Calculated properties

When the reaction O-H* + Ge2H6 → O-GeH2(GeH3)* + H2 on methylated a-SiO₂ representing SiOCH, with surface densities of 2.8 nm⁻² for Si-CH₃ and 1.4 nm⁻² for OH (1.45 nm² cell, gas at 10 Pa) is calculated with transition-state theory on HSE06-D3(BJ)//r2SCAN+rVV10 (remark: r2SCAN+rVV10 missed its lab check on sticking probabilities; one patch of a glass that a learned potential made; the slab may have a lower form), the base-10 logarithm of the per-site net rate in s⁻¹ at 150 °C, assuming no competing reactions is -16.7, the base-10 logarithm of the per-site net rate in s⁻¹ at 250 °C, assuming no competing reactions is -13.5, the base-10 logarithm of the per-site net rate in s⁻¹ at 350 °C, assuming no competing reactions is -11.3 and the base-10 logarithm of the per-site net rate in s⁻¹ at 450 °C, assuming no competing reactions is -9.7.